When BiZrBaNaO6 (F-43m) (+2.4% isotropic strain within the (001) plane) is calculated with SCAN, the calculated energy band gap is 1.11 eV.

When Ag2Na (Fd-3m) is calculated with r2SCAN, the DOS within ~0.2 eV of E_F is 0.280 states/eV per atom.